compound  symmetry  case  functional  γ_surf [J/m2]
GdBiO4  P21/c  (001) surface, ending in O over GdO  DFT-r2SCAN  1.19
HgIn  R-3m  (01-12) surface plane, terminated by HgIn over HgIn  DFT-r2SCAN  0.33
LaTiNbIr2  I-4m2  (001) surface plane, terminated by half a plane of La over Ir  DFT-r2SCAN  1.65
La21Mn8C12Sb7  Fm-3m  (110) surface, ending in 2 Sb over 2 La and 4 La  DFT-r2SCAN  1.01
BaLaCuO3  Cmcm  (010) surface plane, terminated by Ba over CuO2  DFT-r2SCAN  0.39
Rb2GeB4O9  P21  (100) surface, ending in O (out of BO) over B, O, O, BO, O, 2 O, BO, B (out of BO) and Rb3Ge2O2  DFT-r2SCAN  0.71
ordered AlAs0.5P0.5  I-42d  (110) surface plane, terminated by Al2AsP over Al2AsP  DFT-r2SCAN  0.95
BaLa2Cr2TiO9  Cmmm  (110) surface plane, terminated by half a plane of BaO over CrO2  r2SCAN+U  1.52